Simulation summary

the tetragonal Ag2MgSiSe4 (102) surface (space group I-42m) was studied in r2SCAN+rVV10, where its ionization potential (semilocal DFT) equals 5.73 eV and its E_vac − E_CBM (semilocal DFT) equals 4.50 eV.
Within DFT-r2SCAN, the (011) surface of LaGaTe2 (space group P21/m) (remark: about 1.2 eV more on a face of like energy) is found to have an ionization potential (semilocal DFT) of 4.57 eV and an E_vac − E_CBM (semilocal DFT) of 3.26 eV.
The (010) surface of Mg3SeS2 (space group Cc) was studied in DFT-r2SCAN, where its ionization potential (semilocal DFT) equals 6.75 eV and its E_vac − E_CBM (semilocal DFT) equals 3.01 eV.